Formula; Case; Functional; Remark; Result
Si(001)-2×1 with all other surface sites capped by H; band of the scissor of AsH2 bonded to Ge (one mode per cell) at the reacting site after the step AsH3(g) → AsH2* + H* (at the two atoms of one dimer (bare Ge and bare Ge)), cell area 2.4 nm²; rev-vdW-DF2; "not checked against measurements; the product may have lower forms"; infrared intensity (per cell, field normal to the surface) 0.3 km/mol
amorphous SiO2 with 4.1 OH/nm²; "band of the torsion of OH bonded to Si (the lower in wavenumber of 2 such; one mode per cell) at the reacting site after the step O-H* + HfCl4 → O-HfCl3* + HCl, cell area 1.5 nm²"; DFT-PBEsol; "not checked against measurements; one small patch, and a learned potential made the glass; the product may have lower forms; less sure, as it couples to atoms that were held; rough, from few k-points"; infrared intensity (per cell, summed over both in-plane directions) 130 km/mol